First-principles data

We ran PBEsol on HSE06 geometries on a F atom occupying an O lattice site adjacent to a F atom occupying an O lattice site in low quartz (silica) (charge +1, spin 1/2, about C1 symmetry, nucleus: F with 1 Si at 1.59 Å, part of the defect, 2.68 Å from the atom with the most spin) (remark: this charge is never the stable one) and found that its net spin on the atom (in its Voronoi cell) is 0.113 electrons.
We ran DFT-HSE06 on Tl on Si's site in diamond cubic Si in Fd-3m (charge 0, spin 1/2, about C3v symmetry, nucleus: Si with 3 Si at 2.32 to 2.35 Å and 1 Tl at 2.53 Å, 4.14 Å from the atom with the most spin, mean of 3 alike) (remark: probably depends on the cell's size) and found that its net spin on the atom (in its Voronoi cell) is 0.025 electrons, its net p spin on the atom (in its PAW sphere) is 0.010 electrons and its net d spin on the atom (in its PAW sphere) is 0.002 electrons.
When Ti on Si's site next to a vacancy of Si in 4H-SiC in P63mc (4H polytype, charge -2, spin 1, on the hexagonal site of Si and the quasi-cubic site of Si, about Cs symmetry, nucleus: C with 3 Si at 1.84 Å, 3.33 Å from the atom with the most spin) is calculated with r²SCAN on HSE06 geometries, the net spin on the atom (in its Voronoi cell) is 0.526 electrons.
When a F atom occupying an O lattice site adjacent to a F interstitial defect in monoclinic hafnium oxide in No. 14 (charge -1, spin 1/2, on the O site with 3 Hf at a mean 2.08 Å, about C1 symmetry, nucleus: F with 3 Hf at 2.18 to 2.30 Å, 1 F at 2.23 Å and 1 O at 2.39 Å, part of the defect, 2.3 Å from the atom with the most spin) is calculated with PBEsol on HSE06 geometries, the net spin on the atom (in its Voronoi cell) is 0.007 electrons.
We ran PBEsol on HSE06 geometries on a Si-on-N antisite defect adjacent to a H interstitial defect in β-silicon nitride (charge -1, spin 1/2, on the N site with 3 Si at a mean 1.74 Å, about C1 symmetry, nucleus: Si with 3 N at 1.71 to 1.79 Å and 1 Si at 2.14 Å, 2.14 Å from the atom with the most spin) (remark: this charge is never the stable one) and found that its net spin on the atom (in its Voronoi cell) is 0.038 electrons.
We ran r²SCAN on HSE06 geometries on an Au atom occupying a Zn lattice site in wurtzite zinc oxide in No. 186 (charge 0, spin 1/2, about Cs symmetry, nucleus: Au with 3 O at 2.04 to 2.25 Å, part of the defect and with the most spin) and found that its net spin on the atom (in its Voronoi cell) is 0.412 electrons.